DFT results

Compound  Symmetry  Method  Result
ScCoNiGa  F-43m  r²SCAN  unscreened plasma energy of free electrons 3.99 eV; lowest plasmon 15.26 eV; sunlight absorbed by an opaque piece 46 %; daylight through a 10 nm film 25 %; mean interband ε2 from 800 to 2500 nm 27
YZr2Pb  Cmcm  r²SCAN  unscreened plasma energy of free electrons 1.86 eV; least unscreened plasma energy over polarisations 0.89 eV; lowest plasmon 14.38 eV; sunlight absorbed by an opaque piece 46 %; daylight through a 10 nm film 23 %; width of hyperbolic range 0.00 eV
La6Mg5In  Cmmm  r²SCAN  unscreened plasma energy of free electrons 2.56 eV; least unscreened plasma energy over polarisations 2.26 eV; lowest plasmon 10.47 eV; plasmonic quality −ε1/ε2 at 633 nm 0.35; sunlight absorbed by an opaque piece 40 %; daylight through a 10 nm film 26 %
Zr6O  P-31m  r²SCAN  unscreened plasma energy of free electrons 2.87 eV; least unscreened plasma energy over polarisations 2.37 eV; lowest plasmon 9.42 eV; plasmonic quality −ε1/ε2 at 633 nm 0.06; sunlight absorbed by an opaque piece 41 %; daylight through a 10 nm film 18 %